Computed values

1. diffusion of the Ni self-interstitial along the (110) twin boundary in MnP-type NiSi: RPBE (remark: not checked against measurements) E_seg relative to the same defect in bulk NiSi (negative = bound) -0.09 eV